Computed values

At the LDA level, In₂Ag₃Ca₂(100) (C2/m, No. 12) (5.1 Å slab) (remark: doubtful) shows a density of states within about 0.2 eV of the Fermi level of 0.518 states/eV per atom.